Simulation summary

According to PBEsol, a substitutional antimony impurity at the arsenic site (site 1 of 2) in Ga3NPAs (Cm) (substituted fraction x = 1/6) has a ΔE_sub of 1.0 eV.
According to PBEsol, MgAg2GeS4 (I-4) (remark: without LO-TO splitting) has a highest optical phonon frequency at Γ of 368 cm-1.
At the r2SCAN level, Mo4C3Si (Pmm2) shows an a-axis length of 2.973 angstrom, a b lattice parameter of 5.950 angstrom and a lattice constant c of 5.217 angstrom.
According to PBEsol, WCrFeAl (F-43m) has a lowest optical-branch frequency at the BZ center (negative for an imaginary mode) of 172.1 cm-1.
According to PET-OMat-S (machine-learned potential), V2CuGa (P21/m) (remark: without LO-TO splitting) has a highest optical phonon frequency at Γ of 296 cm-1.
According to PBEsol, the (100) surface of BaInP (Pnma) (7.6 Å film) (remark: doubtful) has a density of states N(E) averaged over approximately EF ± 0.2 eV of 0.349 states/eV per atom.
According to PBEsol, the (110) surface of Ru2RhPt (P4mm) (7.6 Å film) has a density of states N(E) averaged over approximately EF ± 0.2 eV of 1.285 states/eV per atom.
According to LDA, a substitutional gallium impurity at the germanium site (site 1 of 2) in La8Ge5Bi (I-4) (substituted fraction x = 1/10) (remark: doubtful: it includes the strain energy of another functional's geometry) has a ΔE_sub of 0.9 eV.
At the EAM (force field) level, CoPtNi2 (I4/mmm) (remark: without LO-TO splitting) shows a highest optical phonon frequency at Γ of 284 cm-1.
According to PBEsol, the (11-20) facet of WRuB4 (P-6m2) (4.4 Å thick) has a WF of 4.9 eV.
At the PBEsol level, a substitutional phosphorus impurity at the sulfur site in Be2Zn3SSe4 (I-4m2) (substituted fraction x = 1/5) shows a ΔE_sub of 2.5 eV.
At the LDA level, a substitutional silver impurity at the palladium site (site 3 of 4) in Pd9NiIn2 (P4/mmm) (substituted fraction x = 1/18) (remark: doubtful) shows a spin polarization near the Fermi level of -7.71 %, a total spin magnetic moment of the cell of 0.993 μ_B and a maximum site-projected spin moment of 0.251 μ_B.
According to LDA, Ge7Si5C2 (R3m) (remark: doubtful: it includes the strain energy of another functional's geometry) has a formation enthalpy of 0.4 eV atom⁻¹.
At the LDA level, a neutral interstitial carbon atom in fcc PuH2 (cell size N_atoms = 24) (remark: not the ground state) shows a density of states N(E) averaged over approximately EF ± 0.4 eV of 1.802 states/eV per atom, a spin polarization near the Fermi level of 89.05 %, a total spin magnetic moment of the cell of 40.3 μ_B and a maximum site-projected spin moment of 4.925 μ_B.
According to HSE06, the (11-20) facet of In5NAs3Sb (R3m) (4.2 Å thick) has a calculated electronic band gap of 2.1 eV.
According to r2SCAN, the (110) facet of Cs2Hg3Ge2S8 (P-1) (8.0 Å thick) has an electron affinity χ of 3.5 eV.